Computed values

| formula | space group | case | method | remark | result | measured |
|---|---|---|---|---|---|---|
| yttrium scandium oxide (Y$_3$ScO) | Pm$\bar{3}$m | neutral vacant Y site, 35-atom cell | DFT-r2SCAN | - | electronic DOS in a window of about ±0.4 eV centered on the Fermi energy 1.167 states/eV per atom | - |
| intermetallic TaPdCu$_4$ | F$\bar{4}$3m | - | DFT-r2SCAN | - | electronic DOS in a window of about ±0.4 eV centered on the Fermi energy 0.448 states/eV per atom | - |
| ordered PbS$_{0.75}$Se$_{0.25}$ | P2$_1$/m | (0 0 1) facet, 11.9 Å film | DFT-HSE06 | - | calculated band-gap energy 1.80 eV | - |
| calcium scandium selenide (CaScSe$_2$) | P4/mmm | Na-for-Ca substitution, 1 in 8 | MACE-MPA-0 (machine-learned potential) | - | substitution energy 0.87 eV | - |
| NaIrS2 | R-3m | As substituting for S, 1 in 26 | DFT-r2SCAN | - | net spin magnetisation per cell 1 Bohr magnetons; maximum site-projected spin moment 0.144 Bohr magnetons | - |
| hafnium copper germanide (Hf$_2$CuGe) | P2$_1$/m | (0 1 0) facet, 7.5 Å film | DFT-r2SCAN | - | electronic DOS in a window of about ±0.2 eV centered on the Fermi energy 0.626 states/eV per atom | - |
| In$_3$Ga$_3$N$_3$PAs$_2$ | P1 | - | PET-OMAD-S (machine-learned potential) | - | polycrystalline P-wave velocity 4.638 km/s; S-wave velocity of the polycrystalline material 2.224 km/s; Debye temperature from elastic wave velocities 281.7 K | - |
| intermetallic Fe$_3$Co$_2$Ni$_7$ | Pm | Ag-for-Ni substitution (site 3 of 4), 1 in 14 | DFT-r2SCAN | doubtful: it includes the strain energy of another functional's geometry | substitution energy 1.52 eV | - |
| francium nickel hydride (Fr$_2$NiH$_4$) | I4/mmm | - | DFT-PBEsol | doubtful | m$_h$* (harmonic average over directions) 6.281 m₀ | - |
| intermetallic Nb$_2$Au | Fmmm | - | HSE12 | - | electronic DOS in a window of about ±0.4 eV centered on the Fermi energy 0.446 states/eV per atom; arithmetic mean of the Voigt and Reuss shear moduli 35.01 GPa; VRH Young's modulus 98.88 GPa; Poisson's ratio ν$_H$ in the Hill approximation 0.412; polycrystalline P-wave velocity 4.387 km/s; S-wave velocity of the polycrystalline material 1.696 km/s | - |
| ordered Mg$_{0.5}$Hg$_{0.5}$I | P6$_3$/mmc | Cl-for-I substitution, 6.25% Cl | DD-r2SCANH | doubtful: the cells may differ in a second way, such as a distortion that only some of them made, so their differences needn't come from the stated change | calculated widest band gap in the vicinity of the Fermi level 4.665 eV; calculated energy of the lowest unoccupied state relative to the highest occupied state 4.665 eV | - |
| intermetallic TiPt$_2$ | Immm | (0 1 0) facet, 7.5 Å film | DFT-PBEsol | - | γ$_{surf}$ 2.81 J m-2 | - |
| gold oxide (Au$_3$O$_4$) | P2$_1$/c | - | DFT-PBEsol | - | B$_0$ 82 GPa | - |
| intermetallic Au$_5$Cu$_3$ | P4/mmm | - | AM05 | doubtful: it includes the strain energy of another functional's geometry | heat of formation -0.03 eV/atom | - |
| platinum vanadium molybdenum selenide (PtVMoSe$_6$) | Cm | 2D sheet, 1 layer | r2SCAN+rVV10+SOC | - | work function Φ 5.62 eV | - |
| intermetallic PtCoGa | P$\bar{1}$ | - | PBEsol+DMFT | - | maximum dynamically screened moment of a d shell in the paramagnetic state 1.277 Bohr magnetons; instantaneous d-shell moment (maximum over sites) 1.723 Bohr magnetons; mass enhancement factor 3.275 | - |
| Sc2ZnO4 | R3m | N substituting for O (site 2 of 4), 1 in 16 | DFT (LDA) | - | net spin magnetisation per cell 1 Bohr magnetons; maximum site-projected spin moment 0.599 Bohr magnetons | - |
| mercury sulfide | P4$_2$/mnm | (1 0 0) facet, 14.3 Å film | HSEsol+SOC | - | ionization potential 6.09 eV | HgS (phase not stated): ionisation energy 5.9 eV (photoelectric threshold) |
| ordered InTe$_{0.5}$Se$_{0.5}$ | P6$_3$mc | 2D sheet, 1 layer | vdW-DF2 | - | heat of formation -0.36 eV/atom | - |
| manganese tin selenide (MnSnSe$_4$) | C2/m | neutral vacant Sn site, 36-atom cell | BEEF-vdW | - | electronic DOS in a window of about ±0.4 eV centered on the Fermi energy 0.448 states/eV per atom; electron spin polarization in an energy window around E$_F$ 10.78 %; net spin magnetisation per cell 14.43 Bohr magnetons; maximum site-projected spin moment 3.100 Bohr magnetons | - |
| barium iridium sulfide (BaIrS$_2$) | Cmcm | - | LAK | doubtful: it includes the strain energy of another functional's geometry | heat of formation -1.33 eV/atom | - |
| intermetallic MnCo$_5$ | P4/mmm | (1 0 1) facet, 7.1 Å film | DFT-HSE06 | - | electronic DOS in a window of about ±0.2 eV centered on the Fermi energy 0.227 states/eV per atom; electron spin polarization in an energy window around E$_F$ 0.27 %; maximum site-projected spin moment 3.874 Bohr magnetons | - |
| Mo3Pt2N | P4132 | (001) surface, 6.8 Å film | DFT-PBEsol | - | work function Φ 4.70 eV | - |
| intermetallic Fe$_3$Co | P4/nmm | - | DFT-PBEsol | - | c$_{13}$ 158.7 GPa; c$_{33}$ 282.8 GPa; c$_{44}$ 131.1 GPa; maximum site-projected spin moment 2.622 Bohr magnetons; Poisson's ratio ν$_H$ in the Hill approximation 0.291; polycrystalline P-wave velocity 6.285 km/s | - |
| zirconium tantalum antimonide (Zr$_5$TaSb$_2$) | C2/c | neutral Sb-on-Ta antisite defect, 32-atom cell | HSE12s | - | electronic DOS in a window of about ±0.4 eV centered on the Fermi energy 0.632 states/eV per atom | - |
| TaW5 | C2/m | (100) surface, 19.0 Å film | DFT-HSE06 | - | work function Φ 4.09 eV | - |
| silver aluminum fluoride (Ag$_2$AlF$_5$) | Immm | (0 1 0) facet, 14.0 Å film | r2SCAN+D3(BJ)+SOC | doubtful: it includes the strain energy of another functional's geometry | γ$_{surf}$ 0.73 J m-2 | - |
| La3Au3AsP2H3 | R3 | - | DFT-r2SCAN | - | B$_0$ 87 GPa | - |
| intermetallic Sr$_3$Pd$_4$Sn$_7$ | P$\bar{1}$ | - | DFT-r2SCAN | - | electronic DOS in a window of about ±0.4 eV centered on the Fermi energy 0.419 states/eV per atom | - |
| In4GaNAs4 | I-4 | (100) surface, 4.5 Å film | DFT-r2SCAN | - | CBM depth below vacuum 4.47 eV | - |
| barium magnesium gold silicide (BaMg$_2$AuSi) | I4mm | - | DFT-PBEsol | - | B$_0$ 55 GPa | - |
| Hf2Ti3VN6 | Pm | neutral Hf-on-Ti antisite (site 2 of 3), 24-atom cell, from the pure elements | r2SCAN+rVV10 | doubtful: it includes the strain energy of another functional's geometry | formation energy 0.06 eV | - |